{"compound": "NiMo8", "space_group": "#139", "method": "r²SCAN", "elastic constant C33 [GPa]": 411.6, "elastic constant C44 [GPa]": 79.15, "Poisson's ratio (Hill average)": 0.351, "longitudinal speed of sound in a polycrystal [km/s]": 6.105, "transverse speed of sound in a polycrystal [km/s]": 2.927, "elastic Debye temperature [K]": 395.9}
{"compound": "Y3AuIn5", "space_group": "#189", "method": "PBEsol", "elastic constant C33 [GPa]": 117.0, "elastic constant C44 [GPa]": 55.65, "Poisson's ratio (Hill average)": 0.281, "longitudinal speed of sound in a polycrystal [km/s]": 3.898, "transverse speed of sound in a polycrystal [km/s]": 2.153, "elastic Debye temperature [K]": 248.3}
{"compound": "TaRh3", "space_group": "P63/mmc", "system": "on the lattice of TaCo3", "method": "r²SCAN", "elastic constant C33 [GPa]": 1225, "elastic constant C44 [GPa]": 252.2, "Poisson's ratio (Hill average)": 0.318, "longitudinal speed of sound in a polycrystal [km/s]": 7.895, "transverse speed of sound in a polycrystal [km/s]": 4.077, "elastic Debye temperature [K]": 599.5}
{"compound": "V3Pd2Pt", "space_group": "#123", "method": "r²SCAN", "remark": "doubtful", "elastic constant C33 [GPa]": 367.2}
{"compound": "BaHOBr", "space_group": "#186", "system": "using the SrHOBr cell parameters", "method": "PBEsol", "elastic constant C33 [GPa]": 102.5, "elastic constant C44 [GPa]": 11.56, "Poisson's ratio (Hill average)": 0.408, "longitudinal speed of sound in a polycrystal [km/s]": 3.819, "transverse speed of sound in a polycrystal [km/s]": 1.506, "elastic Debye temperature [K]": 188.5}
{"compound": "Sc2Ir3PdSi4", "space_group": "#115", "method": "r²SCAN", "elastic constant C33 [GPa]": 291.0, "elastic constant C44 [GPa]": 55.47, "Poisson's ratio (Hill average)": 0.362, "longitudinal speed of sound in a polycrystal [km/s]": 5.331, "transverse speed of sound in a polycrystal [km/s]": 2.481, "elastic Debye temperature [K]": 330.9}
{"compound": "V4C3", "space_group": "R-3m", "method": "r²SCAN", "elastic constant C33 [GPa]": 518.8, "elastic constant C44 [GPa]": 131.5, "Poisson's ratio (Hill average)": 0.242, "longitudinal speed of sound in a polycrystal [km/s]": 9.217, "transverse speed of sound in a polycrystal [km/s]": 5.375, "elastic Debye temperature [K]": 831.8}
{"compound": "Rh3CuAl2", "space_group": "#156", "method": "HSE06", "elastic constant C33 [GPa]": 352.0, "elastic constant C44 [GPa]": 59.66, "Poisson's ratio (Hill average)": 0.302, "longitudinal speed of sound in a polycrystal [km/s]": 5.771, "transverse speed of sound in a polycrystal [km/s]": 3.074, "elastic Debye temperature [K]": 428.9}
{"compound": "AlB2-type BaGa2", "space_group": "#191", "method": "r²SCAN", "elastic constant C33 [GPa]": 75.64, "elastic constant C44 [GPa]": 26.30, "Poisson's ratio (Hill average)": 0.210, "longitudinal speed of sound in a polycrystal [km/s]": 3.890, "transverse speed of sound in a polycrystal [km/s]": 2.357, "elastic Debye temperature [K]": 252.8}
{"compound": "TiPtS2Se2", "space_group": "#164", "system": "using the TiSnS2Se2 cell parameters", "method": "r2SCAN+rVV10", "elastic constant C33 [GPa]": 7.54, "elastic constant C44 [GPa]": 5.89, "Poisson's ratio (Hill average)": 0.184}
{"compound": "OsNi6Cu", "space_group": "#123", "method": "PBEsol", "elastic constant C33 [GPa]": 325.1, "elastic constant C44 [GPa]": 154.6, "Poisson's ratio (Hill average)": 0.306, "longitudinal speed of sound in a polycrystal [km/s]": 5.827, "transverse speed of sound in a polycrystal [km/s]": 3.080, "elastic Debye temperature [K]": 462.3}
{"compound": "SrPdSn3", "space_group": "#107", "method": "HSE12", "elastic constant C33 [GPa]": 88.73, "elastic constant C44 [GPa]": 26.55, "Poisson's ratio (Hill average)": 0.328, "longitudinal speed of sound in a polycrystal [km/s]": 3.742, "transverse speed of sound in a polycrystal [km/s]": 1.893, "elastic Debye temperature [K]": 213.0}